Simulation summary

crystal	space group	system	functional	result
InGa6P7	R3m	at 6 GPa	PET-OMAD-S (machine-learned potential)	volume per atom 19.5 Å3/atom
Cd₄BeS₅	I4̄m2, no. 119	-	r2SCAN	theoretical density 4.495 g/cm3; mean nearest-neighbour distance 2.435 Å; lattice constant a 3.951 Å; unit-cell edge length c 29.30 Å; mean Cd-site bond distance (CN = 4) 2.526 Å
K4Na2AsBi	P-6m2	-	SevenNet-l3i5 (machine-learned potential)	lowest zone-center optical phonon frequency (negative if imaginary) 37.28 1/cm
Mg₅BaP₄	P3̄m1, no. 164	-	SG4	lowest zone-center optical phonon frequency (negative if imaginary) 75.88 1/cm; average high-frequency dielectric constant 9.361; direction-averaged n(0) 3.060
MoZrCN	P6̄, no. 174	-	MACE-MPA-0 (machine-learned potential)	enthalpy of formation -0.47 eV per atom
delta′-Ti₂N	I4₁/amd, no. 141	+2% biaxial strain in the (001) plane	HSE12s	calculated electronic band gap 0.00 eV
TlCsO₂	R3m, no. 160	-	r2SCAN	enthalpy of formation -1.06 eV per atom
Ca₂SeF₂	Fmmm, no. 69	-	r2SCAN	volume per atom 17.5 Å3/atom
CdMgS₂	P4̄m2, no. 115	-	r2SCAN	volume per atom 24.0 Å3/atom
La3YSc4Sb4	I4mm	-	r2SCAN	volume per atom 28.0 Å3/atom
In₂Y₂SeS₅	Cm, no. 8	-	r²SCAN+D3(BJ)-ATM	harmonic mean of the directional hole effective masses 0.833 m_0; mixing energy relative to YInSe₃ and YInS₃ in the P3m1 structure 15.67 meV per atom
CuZr₄Mg	P4/mmm, no. 123	-	PBEsol	electronic DOS in a window of about ±0.2 eV centered on the Fermi energy 0.740 states/eV per atom; Voigt–Reuss–Hill shear modulus 37.35 GPa; VRH Young's modulus 97.44 GPa; elastic stiffness constant C11 146.3 GPa; elastic stiffness constant C12 31.51 GPa; elastic stiffness constant C13 70.33 GPa
PdPtGe₄	P4/mmm, no. 123	-	PBEsol	enthalpy of formation -0.30 eV per atom
TaZrScO₆	P4₂nm, no. 102	+1.2% biaxial strain in the (001) plane	r²SCAN+rVV10	energy relative to the unstrained structure 3.958 meV per atom; ⟨σ_∥⟩ (tension positive) 4.301 GPa
Be₂TeSe	Cmmm, no. 65	-	GFN1-xTB (tight binding)	incompressibility 80 GPa
Ti₅S₂Se₆Te₂	P3m1, no. 156	+1% biaxial strain in the (0001) plane	r²SCAN+SOC	electronic DOS in a window of about ±0.4 eV centered on the Fermi energy 0.393 states/eV per atom